Crystal, Symmetry, Theory, Formation energy from the elements [eV/atom]
monoclinic LiBPO4F, "P2_1, no. 4", r2SCAN, -2.62
tetragonal BiHgNa2, "P4/mmm, no. 123", r2SCAN, -0.29
SrCaCu2O4, I-42m, PBE, -1.72
tetragonal Cs4SiSe4, "I-42m, no. 121", PBE, -1.06
Co5S8, F-43m, r2SCAN, -0.45
tetragonal SnMnTe5, "I-4, no. 82", r²SCAN+rVV10, -0.20
rhombohedral GdNaTe2, "R-3m, no. 166", r2SCAN, -1.56
ZnAsO2Cl, P21, HSE06+D3, -1.27
orthorhombic InLiSe2, -, r2SCAN, -1.05
tetragonal In5IrCe, "P4/mmm, no. 123", r2SCAN, -0.52
rhombohedral Li7N2F, "R-3m, no. 166", r2SCAN, -0.92
orthorhombic TiNaO2F, "Pnma, no. 62", r2SCAN, -3.05